{"formula": "La3Pt8Ni", "sg": "R-3m", "xc": "r²SCAN", "DOS within ~0.4 eV of EF [states/eV per atom]": 0.635}
{"formula": "orthorhombic SnRh2", "sg": "Pnma", "case": "(110)-oriented surface, 8.4 Å thick", "xc": "HSE12", "DOS within ~0.2 eV of EF [states/eV per atom]": 0.420}
{"formula": "MnCo2Sn", "sg": "Fm-3m", "case": "Ga substituting for Sn, 25% Ga", "xc": "GGA-PBEsol", "DOS within ~0.4 eV of EF [states/eV per atom]": 0.514, "near-EF spin polarization [%]": 49.74, "cell spin magnetic moment [Bohr magnetons]": 19.11, "max. atomic spin moment ms [Bohr magnetons]": 3.263}
{"formula": "rhombohedral Co3CrMg2S8", "sg": "R-3m", "case": "Zn_Co center, 1 out of 6", "xc": "HISS", "remark": "not the ground state", "theoretical HOMO-LUMO energy gap ΔEHL [eV]": 0.000, "cell spin magnetic moment [Bohr magnetons]": 5, "max. atomic spin moment ms [Bohr magnetons]": 2.934}
{"formula": "tetragonal AgZr4Hf", "sg": "P4/mmm", "xc": "r²SCAN", "theoretical VBM–CBM gap [eV]": 0.00}
{"formula": "trigonal ZnLiNaTe2", "sg": "P3m1", "case": "(11-20)-oriented surface, 6.6 Å thick", "xc": "GGA-PBEsol", "surface energy γ [J m-2]": 0.33}
{"formula": "monoclinic ZnNi4O5", "sg": "C2/m", "xc": "rigid-ion Morse (force field)", "remark": "not the ground state", "cell volume per atom [Å³ per atom]": 9.2}
{"formula": "trigonal Sn3TiS7Te", "sg": "P3m1", "case": "As_S center (site 2 of 7), 1 out of 21", "xc": "MS-B86bl", "remark": "doubtful: it includes the strain energy of another functional's geometry", "substitution energy [eV]": 1.84}
{"formula": "hexagonal NiY2As2", "sg": "P63/mmc", "xc": "MS1", "DOS within ~0.4 eV of EF [states/eV per atom]": 0.276}
{"formula": "trigonal ordered Mg0.625Zn0.375O", "sg": "P3m1", "case": "v_Mg× center (site 2 of 5), periodic cell with 48 atoms", "xc": "OFR2", "cell spin magnetic moment [Bohr magnetons]": 1.999, "max. atomic spin moment ms [Bohr magnetons]": 0.204}
{"formula": "monoclinic Ni3PtSi4", "sg": "P21/m", "case": "(001)-oriented surface, 11.3 Å thick", "xc": "HSE06", "electron work function [eV]": 4.56}
{"formula": "hexagonal Ti6ZrSb6", "sg": "P6/mmm", "case": "(10-11)-oriented surface, 12.9 Å thick", "xc": "HSE06", "theoretical VBM–CBM gap [eV]": 0.00}
{"formula": "orthorhombic SnCu2Te3", "sg": "Imm2", "case": "(010)-oriented surface, 6.4 Å thick", "xc": "r²SCAN", "CBM depth below vacuum [eV]": 4.73}
{"formula": "rhombohedral Ni2PdPt", "sg": "R-3m", "case": "(11-20)-oriented surface, 5.3 Å thick", "xc": "r²SCAN", "electron work function [eV]": 4.66}
{"formula": "rhombohedral BaO2F", "sg": "R3m", "case": "F_i× center, periodic cell with 32 atoms", "xc": "r²SCAN", "DOS within ~0.4 eV of EF [states/eV per atom]": 0.731}
{"formula": "trigonal TaVCSi", "sg": "P-3m1", "case": "N_C center (next to 6 V), 1 out of 8", "xc": "rMS-RPBEl", "DOS within ~0.4 eV of EF [states/eV per atom]": 0.455}